Calculated properties

Ba2AsSe4 in P2_1/m, #11 | r2SCAN+rVV10 | calculated band gap: 0.0 eV
Na3Sr3Bi2Sb in P-62m, #189 | r2SCAN+rVV10 | calculated band gap: 1.1 eV
Mg2O(SO4) in C2/m, #12 | DFT-HSE06 | calculated band gap: 6.5 eV
NbFeP in P2_1/m, #11 | DFT-HSE06 | calculated band gap: 0.0 eV
LiLa2AgO2Se2 in P-4m2, #115 | DFT-HSE06 | calculated band gap: 3.0 eV
SrYCuTe3 in P2_1/m, #11 | DFT-HSE06 | calculated band gap: 1.0 eV
Ca3Pd7B2 in R-3m, #166 | DFT-r2SCAN | calculated band gap: 0.0 eV
Ba3B10O17Br2 in C2/c, #15 | DFT-HSE06 | calculated band gap: 5.8 eV
Sc3Co in Immm, #71 | DFT-r2SCAN | calculated band gap: 0.0 eV
Rb3Co2Br8 in R-3m, #166 | DFT-HSE06 | calculated band gap: 0.0 eV
Ra3OsO6 in I4/m, #87 | DFT-HSE06 | calculated band gap: 1.0 eV
Rb3K4AgBr8 in C2/m, #12 | DFT-HSE06 | calculated band gap: 4.2 eV
Ca4Bi2Sb in I-42d | DFT-HSE06 | calculated band gap: 0.0 eV
ZrZn11Ga in C2/m, #12 | DFT-r2SCAN | calculated band gap: 0.0 eV
La2Mn2O7 in Fd-3m, #227 | DFT-HSE06 | calculated band gap: 2.0 eV
Rb4Ce3BiS8 in R-3m, #166 | DFT-HSE06 | calculated band gap: 3.2 eV
YCo(CN)6 in P6_3/mmc, #194 | DFT-HSE06 | calculated band gap: 6.1 eV
Sc3SnTe2 in C2/m, #12 | DFT-HSE06 | calculated band gap: 0.0 eV
AuRuF6 in R-3 | DFT-HSE06 | calculated band gap: 0.9 eV
C7H7N3O3 in Pmn21 | DFT-HSE06 | calculated band gap: 3.4 eV
PbMnCl6 in R-3m, #166 | r2SCAN+U+rVV10 | calculated band gap: 1.2 eV
TiTaPdPt in P4mm | DFT-r2SCAN | calculated band gap: 0.0 eV
Ca4Fe9O17 in P1, #1 | DFT-HSE06 | calculated band gap: 0.7 eV
MnWO4 in P2/c | DFT-HSE06 | calculated band gap: 3.4 eV